compound, space group, case, theory, remark, result
WCu, "P4/mmm, tetragonal", -2% biaxial strain in the (001) plane, DFT-PBEsol, doubtful, energy relative to the unstrained cell 10.12 meV/atom
LuF3, "P-3m1, trigonal", "-3.6% uniaxial strain along [0001], other dimensions held", DFT (r2SCAN), -, "energy relative to the unstrained cell 20.60 meV/atom; uniaxial stress, positive in tension -14.04 GPa"